Calculated properties

At the LDA level, ZrTiAu2In4 (Cmmm) shows a N(E) within ~0.4 eV of EF of 0.501 states/eV per atom. According to HISS+SOC, Zr6TeSe5 (P-62m) has a N(E) within ~0.4 eV of EF of 0.274 states/eV per atom and a mixing energy relative to ZrTe and ZrSe in the P63/mmc structure of 25.45 meV atom⁻¹. According to PBEsol, KLaSn2O6 (P4/mmm) has an atomic volume of 13 Å³/atom. At the HSE06 level, the (100) surface of Sr2Ti2As2OF2 (I4/mmm) (4.0 Å film) (remark: doubtful: this k-mesh is coarse for a metal) shows an EA of 2.8 eV.